First-principles data

Q: What does r²SCAN+rVV10 give for 79.5TiO$_{2}$·20.5La$_{2}$O$_{3}$ glass (remark: a learned potential made the glass; this method failed its lab check; its conductivities tend to be low)?
A: The κ$_{AF}$ at 300 K is 0.891 W/m·K and the thermal diffusivity coefficient at 300 K is 0.367 mm²/s.

Task: estimate the r²SCAN+rVV10 result for amorphous Hf72Si28 oxynitride with 50% N (remark: a learned potential made the glass; this method failed its lab check; its conductivities tend to be low).
Answer: κ$_{AF}$ at 300 K 0.709 W/m·K and thermal diffusivity coefficient at 300 K 0.306 mm²/s

Task: estimate the r²SCAN+rVV10 result for amorphous Si90Li10 oxide (remark: a learned potential made the glass; this method failed its lab check; its conductivities tend to be low).
Answer: κ$_{AF}$ at 300 K 0.997 W/m·K and thermal diffusivity coefficient at 300 K 0.571 mm²/s

Task: estimate the r²SCAN+rVV10 result for amorphous Ta71Zr29 oxide (remark: a learned potential made the glass; this method failed its lab check; its conductivities tend to be low).
Answer: κ$_{AF}$ at 300 K 0.746 W/m·K and thermal diffusivity coefficient at 300 K 0.327 mm²/s

Task: estimate the r²SCAN+rVV10 result for 57SnO$_{2}$·29SiO$_{2}$·14WO$_{3}$ glass (remark: a learned potential made the glass; this method failed its lab check; its conductivities tend to be low).
Answer: κ$_{AF}$ at 300 K 0.562 W/m·K and thermal diffusivity coefficient at 300 K 0.272 mm²/s

Q: What does r²SCAN+rVV10 give for 78.6Al$_{2}$O$_{3}$·21.4HfO$_{2}$ glass (remark: a learned potential made the glass; this method failed its lab check; its conductivities tend to be low)?
A: The κ$_{AF}$ at 300 K is 1.27 W/m·K and the thermal diffusivity coefficient at 300 K is 0.511 mm²/s.

Task: estimate the r²SCAN+rVV10 result for 66Al$_{2}$O$_{3}$·34Y$_{2}$O$_{3}$ glass (remark: a learned potential made the glass; this method failed its lab check; its conductivities tend to be low).
Answer: κ$_{AF}$ at 300 K 1.05 W/m·K and thermal diffusivity coefficient at 300 K 0.445 mm²/s

Q: What does r²SCAN+rVV10 give for 56.5SiO$_{2}$·30.5SrO·13Al$_{2}$O$_{3}$ glass (remark: a learned potential made the glass; this method failed its lab check; its conductivities tend to be low)?
A: The κ$_{AF}$ at 300 K is 0.748 W/m·K and the thermal diffusivity coefficient at 300 K is 0.386 mm²/s.

Task: estimate the r²SCAN+rVV10 result for La$_{0.52}$Al$_{0.48}$O$_{0.93}$N$_{0.38}$ glass (remark: a learned potential made the glass; this method failed its lab check; its conductivities tend to be low).
Answer: κ$_{AF}$ at 300 K 0.751 W/m·K and thermal diffusivity coefficient at 300 K 0.357 mm²/s

Task: estimate the r²SCAN+rVV10 result for Ge$_{8}$Te$_{42}$S$_{50}$ glass (remark: a learned potential made the glass; this method failed its lab check; its conductivities tend to be low).
Answer: κ$_{AF}$ at 300 K 0.141 W/m·K and thermal diffusivity coefficient at 300 K 0.112 mm²/s

Task: estimate the r²SCAN+rVV10 result for Si$_{23}$As$_{11}$Te$_{8}$Se$_{58}$ glass (remark: a learned potential made the glass; this method failed its lab check; its conductivities tend to be low).
Answer: κ$_{AF}$ at 300 K 0.130 W/m·K and thermal diffusivity coefficient at 300 K 0.110 mm²/s

Task: estimate the r²SCAN+rVV10 result for an amorphous solid of 50.0% As, 50.0% Se by atoms (remark: a learned potential made the glass; this method failed its lab check; its conductivities tend to be low).
Answer: κ$_{AF}$ at 300 K 0.149 W/m·K and thermal diffusivity coefficient at 300 K 0.109 mm²/s

Q: What does r²SCAN+rVV10 give for amorphous Al60Hf28Si12 oxynitride with 44% N (remark: a learned potential made the glass; this method failed its lab check; its conductivities tend to be low)?
A: The κ$_{AF}$ at 300 K is 0.936 W/m·K and the thermal diffusivity coefficient at 300 K is 0.394 mm²/s.

Q: What does r²SCAN+rVV10 give for 90.5Ga$_{2}$O$_{3}$·9.5ZnO glass (remark: a learned potential made the glass; this method failed its lab check; its conductivities tend to be low)?
A: The κ$_{AF}$ at 300 K is 0.921 W/m·K and the thermal diffusivity coefficient at 300 K is 0.352 mm²/s.

Task: estimate the r²SCAN+rVV10 result for Hf$_{0.68}$Ba$_{0.19}$Al$_{0.13}$O$_{1.042}$N$_{0.468}$ glass (remark: a learned potential made the glass; this method failed its lab check; its conductivities tend to be low).
Answer: κ$_{AF}$ at 300 K 0.622 W/m·K and thermal diffusivity coefficient at 300 K 0.287 mm²/s

Task: estimate the r²SCAN+rVV10 result for amorphous C94Si6 at 2.103 g/cm³ (remark: a learned potential made the glass; this method failed its lab check; its conductivities tend to be low).
Answer: κ$_{AF}$ at 300 K 1.47 W/m·K and thermal diffusivity coefficient at 300 K 0.892 mm²/s